CaGe$_4$O$_{12}$Y$_2$ (#125), (201)-oriented surface
functional: r2SCAN meta-GGA
E$_{surf}$: 1.27 J/m^2

Hg$_3$Pd$_2$Tm$_3$ (#189)
functional: r2SCAN meta-GGA
atomic volume: 21.7 Å³ per atom